Simulation summary

Q: What does DFT-r2SCAN give for AgSnBi (R-3m)?
A: The length of lattice vector a is 4.510 angstrom, the length of lattice vector c is 30.07 angstrom, the crystallographic density D_x is 8.193 g/cm^3, the mean NN distance is 2.849 angstrom and the smallest interatomic separation is 2.773 angstrom.

Task: estimate the DFT-PBEsol result for the (001) surface of Pt2AuZn6 (C2/m) (15.7 Å film).
Answer: D(E) averaged from about 0.2 eV below to about 0.2 eV above E_F 0.243 states/eV per atom

Task: estimate the SOGGA11 result for a neutral Fe-on-B antisite (site 1 of 2) in Fe2B2O5 (P-1) (36-atom cell).
Answer: D(E) averaged from about 0.4 eV below to about 0.4 eV above E_F 0.386 states/eV per atom, spin polarisation in the vicinity of the Fermi level -75.78 %, total spin moment m_s of the cell 36.99 Bohr magnetons and maximum site-projected spin moment 3.791 Bohr magnetons

Task: estimate the optPBE-vdW result for a film, in (100) orientation, of CuMg₄Zn (about 13 Å thick, with Cd for the outermost Mg).
Answer: electron work function 4.19 eV

Q: What does rVV10 give for a two-dimensional crystal of MoSSe (#58) (1 layer)?
A: The ΔH_f is -0.69 eV atom⁻¹.

Task: estimate the r2SCAN+SOC result for Al₃Ru₆TaTi₂ (#164).
Answer: D(E) averaged from about 0.4 eV below to about 0.4 eV above E_F 0.681 states/eV per atom

Q: What does DFT (LDA) give for a sheet of Hf2NbTe6?
A: The electron work function is 4.93 eV.

Q: What does DFT-PBEsol give for the neutral V_Cd defect (site 3 of 3) in Cd₃MgSe₄ (#156) (32-atom cell, from the pure elements)?
A: The formation enthalpy is 3.46 eV.